With HSE06 (relaxed in HSE06), we obtain for low-density a-InGaZnO₄ containing one V_O, ρ = 5.53 g cm⁻³ (mean over samples) (remark: a learned potential made the glass; not checked against measurements) an E_m (long-range, from the deepest site), q = +2 of 1.43 eV. Calculations on the reaction Ru(tmm)(CO)3 → Ru(tmm)(CO)2* + CO* (Ru(tmm)(CO)3 = tricarbonyl(trimethylenemethane)ruthenium) at a full inhibitor layer of benzenethiol (bound by PhSH → C6H5* + S* + ½ H2; 1.9 per nm²) on bare Ru(0001) surface (cell footprint 1.57 nm²) with r²SCAN+rVV10 (remark: the inhibitors move aside, over an unknown barrier) yield a shorter reacting Ru-C distance at the transition state of 1.98 Å, a longer reacting Ru–C bond distance at the saddle point of 2.76 Å and an interatomic distance of the reacting Ru–Ru pair in the TS geometry of 2.81 Å. Calculations on a surface N atom (bonded to H and Si, and to Si of the adsorbate; donating an H bond to N; level with the adsorbate-free surface's top heavy atom) beside the adsorbed product of the step N-H* + SiH2Cl2 → N-SiH2Cl* + HCl on β-Si₃N₄(0001) (6.0 NH₂/nm², 6.0 NH/nm²) (at a coverage of 0.67/nm²) with r²SCAN on r²SCAN+rVV10 geometries (remark: the product may have lower forms) yield a ground-state q_Bader(N) of -2.03 e and an atoms-in-molecules (AIM) charge on N with the core vacancy present and its charge counted of -1.60 e. Calculations on a free-standing (111) film of 5 cation layers cut from polar orthorhombic (Pca21) HfO2 (polar axis c, with 2 × (OH⁻ added on the positive face and H⁺ added on the negative face) per 45 Å² cell) with LDA on r²SCAN+rVV10 geometries (remark: not checked against measurements; includes the effect of the field from its faces' net charge) yield a surface excess energy per unit area relative to the parent crystal and gaseous H₂O at 0 K, averaged over both sides of 0.836 J m-2, a relative energy ΔE taking the bulk m-phase (P21/c) and isolated H₂O at 0 K as zero of 282.9 meV per cation and an adsorption energy ΔE_ads of H₂O on the bare slab, normalized per pair of surface charges added (negative if stabilizing) of -2.336 eV.